Simulation summary

rhombohedral Lu2Sc2O4(OH)2Se (space group No. 166) | G0W0 with spin-orbit coupling | calculated electronic band gap: 3.8 eV
Mg3ZnTe4 (space group P3m1) | HSE06 | calculated electronic band gap: 1.1 eV
trigonal CsLu2CuTeSe3 (space group No. 156) | HSE06 | calculated electronic band gap: 1.6 eV
cubic Sr3B2N4 (space group No. 227) | r2SCAN | calculated electronic band gap: 2.4 eV